Computed values

tetragonal HfSn2O4 [No. 135], (100)-oriented surface by r2SCAN -> ionization energy 4.74 eV
cubic LiFe2V3O8 [No. 212] by r²SCAN+U -> volume 10.3 Å³ per atom
hexagonal Hf2Mo3Si [No. 194], (0001)-oriented surface by r2SCAN -> work function 3.78 eV
tetragonal V2Mn5Co2Al3 [No. 119], (101)-oriented surface by r2SCAN -> surface energy 2.24 J/m²
tetragonal Ba3Dy2Ag2O5Te2 [No. 139] by r²SCAN+rVV10 -> shear modulus 35 GPa, Young's modulus 91 GPa
tetragonal YZr2N3 [No. 139], (001)-oriented surface by r2SCAN -> surface energy 1.35 J/m²
Cd4SeS3 [Pmn21] by HSE06 -> formation energy -0.77 eV per atom
trigonal ZnTiWO6 [No. 143] by HSE06 -> magnetic moment 0.00 μB per atom
trigonal Ba6Sr4Mg2Ga2OsTa2W3O30 [No. 156] by r²SCAN+U -> electronic permittivity 4.58, lowest optical vibration -82 cm⁻¹, highest vibration at Γ, with the longitudinal shift 862 cm⁻¹, largest principal refractive index 2.18, largest principal Born charge of W 7.68 e
monoclinic Y3TaInAlSi4 [No. 6] by r2SCAN -> volume 19.7 Å³ per atom
chalcopyrite-type BeSiP2, (102)-oriented surface by r2SCAN -> surface energy 1.27 J/m²
orthorhombic CTe2 [No. 64] by HSE06+D3 -> calculated band gap 0.50 eV